formula	system	method	remark	weakening of adsorption relative to the clean surface (positive if weaker) [eV]
adsorbed SiHCl3 on tetragonal MoSi2(112) (Si termination, 12.1 O/nm² preadsorbed)	1.24 nm² cell	rev-vdW-DF2	this method missed its lab check on clean surfaces; the surface itself rearranges; the layer has a lower arrangement that the search missed; may include a further rebuilding of the surface; it binds differently on the clean surface	-0.12
Rh(C2H4)2(acac) adsorbed on Rh(111) precovered with 23.5 B per nm²	1.57 nm² cell, acac: acetylacetonate	r2SCAN+rVV10//rev-vdW-DF2	the same calculation in rev-vdW-DF2 missed its lab check on clean surfaces; an adsorbed state may be short-lived; it may split as it lands; the layer has a lower arrangement that the search missed; the search may have missed a lower arrangement of the layer; the slab's lower magnetic state isn't used; it binds differently on the clean surface	0.94
O adatom on acetylacetonate-covered Ru(0001) (1.9 ligands nm⁻²)	1.59 nm² cell, acac: acetylacetonate	optB88-vdW//rev-vdW-DF2	the same calculation in rev-vdW-DF2 missed its lab check on clean surfaces; the clean surface's cell may differ in width	0.20
PF3 adsorbed on the Si-precovered (15.4 nm⁻²), Co/Si-terminated (100) surface of CoSi	1.56 nm² cell	RPBE//rev-vdW-DF2	the same calculation in rev-vdW-DF2 missed its lab check on clean surfaces; the layer is metastable; the clean surface's cell may differ in width; it binds differently on the clean surface	1.40
Al(CH3)3 on Al/Ni-terminated NiAl(110) with 3.2 preadsorbed CH2CHCH2 per nm²	0.94 nm² cell	rev-vdW-DF2	this method missed its lab check on clean surfaces; it binds differently on the clean surface	0.30
MoOBr2 adsorbed on O-precovered Mo(110) with 8.0 O atoms per nm²	1.12 nm² cell	RPBE//rev-vdW-DF2	the same calculation in rev-vdW-DF2 missed its lab check on clean surfaces; an adsorbed state may be short-lived	1.32
H/Ir(111) (EtCp precoverage 2.5 nm⁻²)	1.61 nm² cell	optB88-vdW//rev-vdW-DF2	the same calculation in rev-vdW-DF2 missed its lab check on clean surfaces; the clean surface's cell may differ in width	0.09
atomic H adsorbed on Al-terminated θ-CuAl2(001) precovered with 2.2 acac per nm²	1.83 nm² cell, acac: acetylacetonate	RPBE//rev-vdW-DF2	the same calculation in rev-vdW-DF2 missed its lab check on clean surfaces; the layer has a lower arrangement that the search missed; the clean surface's cell may differ in width	-0.08